First-principles data

Within r2SCAN+rVV10 shifted to the HSE06 gap, Cs2NaTl3Cl6 (C2/m) is found to have a principal refractive index at 589 nm (axis inclined 32° to c) of 1.86, a nb(589 nm) of 1.87 and a n(589 nm) at 12° from the a axis of 1.88.

Within r2SCAN, SrRh4Sn6 (I-42m) is found to have a dNN(Rh–Sn) of 2.59 Å and a dNN(Sr–Rh) of 3.30 Å.

Within r2SCAN+rVV10, C8H7CoNO5 (P-1) is found to have an effective electron mass at 10° to the c direction of 32 m_e.

Within r2SCAN, monoclinic Sn8Cu2Pt (C2/m) is found to have a number of electrons in occupied 5p states per Sn atom of 2.6 and a normalized first moment of the occupied Sn 5p projected density of states about EF of -3.17 eV.

Fe2Pd6Cu (Fmmm) was studied in r2SCAN, where its stiffness matrix element C44 equals 89.2 GPa, its stiffness matrix element C55 equals 64.0 GPa and its stiffness matrix element C66 equals 89.4 GPa.

orthorhombic HgCuTl2Cl5 (Cmc21) was studied in r2SCAN+rVV10, where its enthalpy of formation equals -0.96 eV atom⁻¹.

monoclinic manganese(III) hydrogen diphosphate (P21/c) was studied in r2SCAN+U, where its stiffness matrix element C11 equals 81.1 GPa, its stiffness matrix element C12 equals 27.7 GPa, its stiffness matrix element C13 equals 12.1 GPa, its stiffness matrix element C22 equals 169 GPa, its stiffness matrix element C23 equals 13.4 GPa and its stiffness matrix element C33 equals 48.8 GPa.

orthorhombic CoLaGe (Pnma) was studied in r2SCAN, where its total magnetic moment per atom equals 0.00 Bohr magnetons per atom.